Calculated properties

According to DFT-PBEsol, Ti3W2Zn(110) in No. 123 (9.0 Å thick layer) has a surface energy of 2.42 J/m².
According to DFT-r2SCAN, a substitutional zinc impurity at the aluminum site in TiNi2Al in No. 194 (1/8 substitution) has an average DOS within approximately ±0.4 eV of the Fermi level of 0.647 states/eV per atom.